DFT results

Compound	Functional	Remark	Migration barrier of the pair of substitutional Ru and a vacancy on Cu sites (along [001]) [eV]	Migration barrier of the pair of substitutional Ru and a vacancy on Cu sites (along [1-30]) [eV]	Migration barrier of the Ru interstitial or interstitialcy (along [001]) [eV]
diffusion of Ru along the fcc Cu Σ5 (310)[001] symmetric tilt GB	RPBE	the same calculation in r2SCAN missed its lab check	0.76	0.95	0.73